{"compound": "H-capped germanium (100)-(2×1) surface, one H on each atom of the dimers", "system": "reaction Ge-H* + PH3 → Ge-PH2* + H2, 1.28 nm² cell", "method": "HSE06-D3(BJ)//r²SCAN+rVV10", "remark": "r2SCAN+rVV10 missed its lab check on barriers", "reaction barrier from the adsorbed state [eV]": 2.19, "apparent barrier (transition state vs. separated reactants) [eV]": 1.85}
{"compound": "the aqueous reaction H2O + H14Si9 (SMILES [SiH2]1[SiH]2[SiH2][SiH]3[SiH2][SiH]1[SiH2][SiH]3[SiH2]2) → H14OSi9 (SMILES O[Si]12[SiH2][SiH]3[SiH2][SiH]([SiH2][SiH]1[SiH2]3)[SiH2]2) + H2", "system": "undissociated molecules at 1 mol/L in pure water, no explicit solvent", "method": "DLPNO-CCSD(T)/CBS//B3LYP-D4 plus ωB97M-V/SMD solvation", "remark": "checked against only a few measurements", "reaction free energy at 25 °C [kJ mol⁻¹]": -34.0}
{"compound": "non-crystalline Al2O3 with 7.2 surface OH groups per square nanometer", "system": "reaction Mo(PhEt)2 → Mo(PhEt)* + PhEt (Mo(PhEt)2 = bis(ethylbenzene)molybdenum), 2.22 nm² cell, gas at 10 Pa", "method": "transition-state theory on r²SCAN+rVV10", "remark": "this method missed its lab check on sticking probabilities; a lower path may exist; one patch of a glass that a learned potential made; other bonds change too; the saddle may be that of another motion; the slab has a lower form; with estimated vibrations", "log10 of net reaction events per site per second at 150 °C, disregarding competing reactions": -15.5, "log10 of net reaction events per site per second at 250 °C, disregarding competing reactions": -12.9, "log10 of net reaction events per site per second at 350 °C, disregarding competing reactions": -11.2, "log10 of net reaction events per site per second at 450 °C, disregarding competing reactions": -10.0}
{"compound": "clean (2 × 1) Si(001) surface", "system": "band of the antisymmetric Si-Cl stretch of Cl bonded to Si (one mode per cell) at the reacting site after the step SiH2Cl2(g) → SiHCl2* + H* (at the two atoms of one dimer (bare Si and bare Si)), 2.4 nm² cell", "method": "rev-vdW-DF2", "remark": "the product may have lower forms", "vibrational frequency in the harmonic approximation [cm^-1]": 539}
{"compound": "the product complex of the gas-phase ligand exchange TiF4 + Zn(C2H5)2 → Ti(C2H5)F3 + Zn(C2H5)F", "system": "singlet", "method": "ωB97M-V//ωB97X-D3(BJ)", "remark": "not checked against measurements", "enthalpy relative to the separated reactants at 298 K [kJ mol⁻¹]": -35.7}
{"compound": "Br⁻ formation via the gas-phase ion-pair process IrBr + e → Br⁻ + Ir⁺ + e", "method": "B2GP-PLYP-D3(BJ)//ωB97X-D3(BJ)", "remark": "not checked against measurements; a ground state's spin is unsure", "0 K thermochemical threshold energy [eV]": 8.60}
{"compound": "*SiBrCl3 → *SiBrCl2 + *Cl on Mo3Si(110) (Si-terminated)", "method": "RPBE//rev-vdW-DF2", "remark": "an adsorbed state has a lower form, perhaps behind a barrier; DFT didn't follow the whole path; the reactant is unbound in this method, so this means little", "activation energy (Ea) relative to the adsorbed reactant state [eV]": 0.44}
{"compound": "the reaction SiF3N(CH3)2* → SiF2N(CH3)2* + F* on Si-terminated PtSi(011) (axes b < a < c)", "method": "rev-vdW-DF2", "remark": "not checked against measurements", "ΔrE for separately adsorbed species [eV]": -1.17}
{"compound": "gaseous CuF(dmap)", "system": "name: (1-dimethylamino-2-propoxo)fluorocopper", "method": "ωB97M-V//ωB97X-D3(BJ)", "anion relaxation energy (E_relaxed − E_neutral geometry) [eV]": -0.58}
{"compound": "quartz (silicon dioxide)", "space_group": "P3221", "system": "C-H pair (C_O–H_i), net spin 1 μB at charge 0 and 0 μB at charge -1", "method": "DFT-HSE06", "remark": "such values missed their lab check", "emission FWHM at 0 K for electron capture in charge state 0 [eV]": 0.67, "photoluminescence linewidth at 0 K for recombination of a valence-band hole with the defect in charge state -1 [eV]": 0.69}
{"compound": "reaction Ta(N(CH3)2)2(NH2)* → Ta(N(CH3)2)2(NH)* + H* on N-terminated ε-TaN(10-11)", "method": "rev-vdW-DF2", "stretched N-H bond length in the TS geometry (bond breaking) [Å]": 1.32, "rigid-slab imaginary frequency at the first-order saddle point, given as a positive number [cm^-1]": 1512, "net Bader charge of the adsorbate at the transition state [e]": -0.06, "ZPE difference between transition state and initial state [eV]": -0.17}
{"compound": "(110) surface of molybdenum with a 2×1 superstructure of oxygen in threefold hollows at half-monolayer coverage", "system": "C atom (bonded to O and Ru, and to 2 Mo of the surface) of intact adsorbed RuCpEt(CO)2, coverage 0.89 per nm²", "method": "r²SCAN ΔSCF on r²SCAN+rVV10 geometries", "remark": "not checked against measurements", "core-level C 1s binding-energy shift (relative to C bonded to O and Ru in gaseous RuCpEt(CO)2, after adding the adsorbate-free surface's work function) [eV]": -2.16, "initial-state part of the C 1s shift (relative to C bonded to O and Ru in gaseous RuCpEt(CO)2, after adding the adsorbate-free surface's work function) [eV]": 0.97, "final-state (screening) part of the C 1s shift (relative to C bonded to O and Ru in gaseous RuCpEt(CO)2, after adding the adsorbate-free surface's work function) [eV]": -3.13}
{"compound": "amorphous WO3 with 4.1 OH per nm² (a model of tungsten's native oxide)", "system": "reaction O-H* + HfCpCl3 → O-Hf(C5H5)Cl2* + HCl (HfCpCl3 = trichloro(cyclopentadienyl)hafnium), 1.46 nm² cell, gas at 10 Pa", "method": "transition-state theory on r²SCAN+rVV10", "remark": "this method missed its lab check on sticking probabilities; a lower path may exist; one patch of a glass that a learned potential made", "log10 of net reaction events per site per second at 150 °C, disregarding competing reactions": 4.0, "log10 of net reaction events per site per second at 250 °C, disregarding competing reactions": 3.2, "log10 of net reaction events per site per second at 350 °C, disregarding competing reactions": 2.3, "log10 of net reaction events per site per second at 450 °C, disregarding competing reactions": 1.6}
{"compound": "monoclinic HfO2", "space_group": "P21/c", "system": "Be on Hf's site, net spin 0 μB at charge 0 and 1 μB at charge -1, in a metastable form at charge -1", "method": "DD-r²SCAN", "remark": "it has rearranged away from the named sites; the same atoms are lower as another defect; one charge is never the lowest (negative U); such values missed their lab check", "vertical PL energy, conduction band electron captured by the defect at q = 0 [eV]": 0.17}
{"compound": "monoclinic ZrO2(-111) hydroxylated to 4.5 bridged OH groups/nm²", "system": "O atom (in C5HF6O2; bonded to C, and to Zr of the surface; one of 2 alike) of reacted hexafluoroacetylacetone (enol) (split into C5HF6O2 (on Zr) and H (on O)), coverage 0.75 per nm²", "method": "r²SCAN on r²SCAN+rVV10 geometries", "remark": "other products may be lower; less sure, as electrons probably drifted into a level that the hole pulls down", "QTAIM charge of O in the presence of the core hole, including the hole's charge [e]": -0.73, "core-hole-induced increase in the adsorbate's Bader electron count (overestimates CT)": 0.18}
{"compound": "gas-phase dissociative ionization e⁻ + TiCl(OMe) → TiCl⁺ + OCH3 + 2 e⁻", "method": "ωB97M-V//ωB97X-D3(BJ)", "remark": "not checked against measurements; unsure, as CCSD(T) disagrees", "0 K thermochemical threshold energy [eV]": 11.66}
{"compound": "GaN (wurtzite), Sc content 25% of cation sites", "system": "stress-free, one quasi-random Ga36Sc12N48 cell", "method": "DFT-HSE06", "remark": "this method missed its lab check", "computed Eg (counting any defect levels) [eV]": 3.62}
{"compound": "gaseous SnCl(NMe2)2", "system": "name: chlorobis(dimethylamido)tin", "method": "ωB97M-V without VV10//ωB97X-D3(BJ)", "remark": "not checked against measurements", "mean static electronic polarisability [Å3]": 22.1}
{"compound": "gas-phase dissociation ZrCl3(OMe) → ZrCl3 + OCH3", "method": "CCSD(T)//ωB97X-D3(BJ)", "remark": "not checked against measurements", "energy required to break the bond at T = 0 K [eV]": 5.12}
{"compound": "NH3-mediated water attack that cleaves the Si–C bond of SiF3-CH3 (a molecular model of a low-κ organosilicate) in aqueous solution", "system": "3 further explicit waters, etchant at 1 mol/L, associative path", "method": "LC-ωPBE-D3(BJ)/SMD//B3LYP-D4", "remark": "this method missed its lab check", "Gibbs free energy of association of the separated reactants into the reactant complex at 25 °C [kJ mol⁻¹]": 31.6, "ΔG_TS1 referenced to the separate reactants (Si–O bond making and H transfer, T = 25 °C) [kJ mol⁻¹]": 39.3, "Gibbs free energy change for forming the intermediate adduct from the separated reactants at 25 °C [kJ mol⁻¹]": -13.1, "Gibbs energy of the second transition state relative to the separated reactants (Si-O forms, Si-C breaks and H transfer, 25 °C) [kJ/mol]": 127.9, "relative free energy of the product complex (PC) at 25 °C, with the sum of the isolated reactants set to zero [kJ mol⁻¹]": -114.7}
{"compound": "gaseous Ti(NH2)(NMe2)2", "system": "name: amidobis(dimethylamido)titanium", "method": "binary-encounter-Bethe (BEB) theory on Hartree-Fock orbitals with an ωB97M-V threshold", "remark": "not checked against measurements; Hartree-Fock's electronic state may differ from DFT's", "total EI cross section (8 eV) [Å²]": 0.350, "total EI cross section (10 eV) [Å²]": 0.843, "total EI cross section (12 eV) [Å²]": 1.80, "total EI cross section (15 eV) [Å²]": 3.69, "total EI cross section (20 eV) [Å²]": 8.17, "total EI cross section (30 eV) [Å²]": 14.9}
{"compound": "TiRuP", "space_group": "P-62m", "system": "r2SCAN structure", "method": "r²SCAN + Boltzmann transport with a constant mean free path", "remark": "this method missed its lab check; so anisotropic that a polycrystal's value can lie far from the mean", "effective carrier density derived from the magnitude of the averaged Hall coefficient at 295 K [×10²² cm⁻³]": 1.58, "Hall mobility per nanometre of carrier mean free path (T = 295 K) [cm²/Vs]": 2.67}
{"compound": "amorphous In2O3", "system": "O atom (neighbours In at 2.09 Å (which has 5 O), In at 2.12 Å (5 O), In at 2.23 Å (7 O)), defect-free, quenched sample 1, 1 eV broadening, energy scale calibrated to ZnO's measured peak", "method": "r²SCAN with half a core hole", "remark": "such values missed their lab check; a learned potential made the glass", "O K-edge absorption onset at a cross section of 0.25 Mb [eV]": 530.79, "O K-edge XAS centroid (528–548 eV) [eV]": 538.50, "photon energy of the 1st of 3 absorption maxima at the oxygen K edge [eV]": 532.8, "O K-edge absorption peak energy (2nd of 3 peaks) [eV]": 539.4, "energy position of peak 3 of 3 in the O K-edge absorption spectrum [eV]": 546.2}
{"compound": "cubic hafnium mononitride", "space_group": "Fm-3m", "system": "Ti replacing Hf (Ti_Hf)", "method": "PBEsol on r²SCAN geometries", "remark": "not checked against measurements", "E_sol(Ti), μ_Ti = E_bulk(Ti), μ_Hf = E_bulk(Hf) [eV]": 0.07}
{"compound": "cubic Ni3Al4", "space_group": "Ia-3d", "method": "rev-vdW-DF2", "cell volume per atom [Å³/atom]": 13.1}
{"compound": "bare Cu(111)", "system": "reaction HfCp(NMe2)3 → Hf(C5H5)(NMe2)2* + NMe2* (HfCp(NMe2)3 = (cyclopentadienyl)tris(dimethylamido)hafnium) at a full inhibitor layer of hexanethiol (bound by HexSH → C6H13S* + ½ H2; 6.1 per nm²), 1.48 nm² cell, gas at 10 Pa", "method": "transition-state theory on rev-vdW-DF2//r²SCAN+rVV10", "remark": "not checked against measurements; a surface atom is drawn up, over an unknown barrier; from a constrained structure, not a true saddle; its electronic state is in doubt; with estimated vibrations", "log10 k_fwd (k_fwd in s⁻¹, adsorbed reactant) at 250 °C": -27.5}
{"compound": "short-circuited Ag(001)/BaTiO3(001)/Ag(001) capacitor with a tetragonal P4mm film", "system": "17 cation planes thick, ending in BaO, fcc Ag strained to fit the film, abrupt single-domain model, at the interface that the polarization points toward", "method": "r²SCAN+rVV10", "remark": "not checked against measurements", "density of atomic contacts across the interface between film-side Ba and electrode-side Ag [per nm²]": 31.8, "minimum distance between Ba in the film and Ag in the electrode [Å]": 3.33, "mean interfacial bond length between film Ba and electrode Ag [Å]": 4.05}
{"compound": "InGaZnO4 (amorphous, quench rate = 270 K/ps)", "system": "Ga atom (with a share of the trapped electrons; neighbours O at 1.83, 1.86 and 1.89 Å; nearest metal In at 2.63 Å; 3.99 Å from the defect) at interstitial H (charge -1; as a hydroxyl; nearest metals Ga at 2.2 Å, Ga at 2.3 Å, Ga at 2.6 Å, Zn at 2.7 Å and Ga at 2.8 Å)", "method": "DFT-r2SCAN", "remark": "not checked against measurements; a learned potential made the glass; metals trap two of the electrons, and in HSE06 such forms are almost never as stable as charge +1; includes a lasting rearrangement of the glass; without the cell's charged background, about 0.2 eV higher per unit of positive charge; with the core hole its sign may differ", "initial-state Ga 1s core-level binding energy shift relative to the Ga average in the defect-free film [eV]": -0.01, "Ga 1s BE shift (initial state only, same atom, defective minus pristine) [eV]": 0.07}
{"compound": "orthorhombic Rh2Si", "space_group": "Pnma", "system": "averaged over orientations, single crystal with fully diffuse surfaces", "method": "RPBE + a Boltzmann size-effect model", "remark": "not checked against measurements; its bulk resistivity comes from a calculation that missed its lab check", "thin-film resistivity at 295 K and 5 nm thickness [μΩ cm]": 75.3, "thin-film resistivity at 295 K and 10 nm thickness [μΩ cm]": 67.4, "thin-film resistivity at 295 K and 20 nm thickness [μΩ cm]": 63.6, "thin-film resistivity at 295 K and 50 nm thickness [μΩ cm]": 61.5}
{"compound": "gaseous Zr(CH2SiMe3)Cl3", "system": "name: trichloro(trimethylsilylmethyl)zirconium", "method": "PBE0-D3(BJ)//ωB97X-D3(BJ)", "remark": "not checked against measurements", "vertical IE [eV]": 9.45, "first adiabatic ionization energy (cation relaxes to a rearranged structure) [eV]": 8.75, "vertical electron affinity EA_v [eV]": 0.68, "adiabatic electron affinity (AEA) [eV]": 1.23, "anion VDE [eV]": 1.84}
{"compound": "indium-doped Al0.75Sc0.25N, rocksalt phase, doping level 16.7% of cation sites", "system": "stress-free, one quasi-random Al28Sc12In8N48 cell", "method": "r²SCAN+rVV10", "remark": "the same calculation in HSE06 missed its lab check", "computed Eg (counting any defect levels) [eV]": 2.31}
{"compound": "perovskite-type GdScO3", "system": "(001) film at -1% biaxial strain, space group P21/m, pseudocubic axes a ≤ b, single domain at 0 K and fixed strain", "method": "r²SCAN+rVV10 with PBEsol's Born charges and ε∞", "remark": "not checked against measurements", "effective out-of-plane k value over ±1 MV/cm": 24.5, "out-of-plane ΔP at 1 MV/cm [μC/cm²]": 2.08, "dielectric energy storage density under a field of 1 MV/cm perpendicular to the film [J/cm³]": 1.04}